Computed values

crystal; space group; case; functional; result
Mo0.103W0.897S2; R3m; random alloy; r2SCAN+rVV10; "mean nearest neighbour distances (Mo–S) 2.41 Å; mean nearest neighbour distances (W–S) 2.41 Å"
Ta5Si2.25Ga0.75; No. 140; random solid solution; r2SCAN meta-GGA; "mean nearest neighbour distances (Ta–Si) 2.67 Å; mean nearest neighbour distances (Ta–Ga) 2.70 Å; mean nearest neighbour distances (Si–Si) 2.41 Å; mean nearest neighbour distances (Si–Ga) 2.42 Å"
Co0.25Ni0.75Si; No. 198; random solid solution; r2SCAN meta-GGA; "mean nearest neighbour distances (Co–Co) 2.77 Å; mean nearest neighbour distances (Co–Ni) 2.74 Å; mean nearest neighbour distances (Co–Si) 2.35 Å; mean nearest neighbour distances (Ni–Ni) 2.72 Å; mean nearest neighbour distances (Ni–Si) 2.38 Å"
Co2FeAl0.5Si0.5; No. 225; random solid solution; r2SCAN meta-GGA; "mean nearest neighbour distances (Co–Al) 2.46 Å; mean nearest neighbour distances (Co–Si) 2.42 Å"
Mo0.629W0.371Se2; No. 160; random solid solution; r2SCAN+rVV10; "mean nearest neighbour distances (Mo–Se) 2.53 Å; mean nearest neighbour distances (W–Se) 2.53 Å"
ZnS0.969O0.031; F-43m; random alloy; r2SCAN meta-GGA; "mean nearest neighbour distances (Zn–S) 2.33 Å; mean nearest neighbour distances (Zn–O) 2.04 Å"
Zr1.5Nb1.5Zn3N; No. 227; random solid solution; r2SCAN meta-GGA; "mean nearest neighbour distances (Zr–N) 2.23 Å; mean nearest neighbour distances (Nb–N) 2.18 Å"
In0.25Ga0.75Se; No. 187; random solid solution; r2SCAN+rVV10; "mean nearest neighbour distances (In–In) 2.74 Å; mean nearest neighbour distances (In–Ga) 2.59 Å; mean nearest neighbour distances (In–Se) 2.63 Å; mean nearest neighbour distances (Ga–Ga) 2.45 Å; mean nearest neighbour distances (Ga–Se) 2.46 Å"